Ru-Co-Cu-Al compound Ru$_2$Co$_2$CuAl$_5$ (P4/mmm); PBEsol (remark: doubtful); density of states within about 0.2 eV of the Fermi energy 0.401 states/eV per atom